1. tetragonal K₂CdF₂I₂ in P4/mmm: r2SCAN+D3(BJ) ΔEf -2.13 eV/atom
2. trigonal Y₃Sc₂InN₆ in P3m1: DFT-r2SCAN ΔEf -1.70 eV/atom
3. orthorhombic Ni₅Co₃Al₈ in Pmmm: SevenNet-l3i5 (machine-learned potential) ΔEf -0.67 eV/atom
4. trigonal Pb₃Zn₃S₅Te in P3m1: DFT-r2SCAN ΔEf -0.57 eV/atom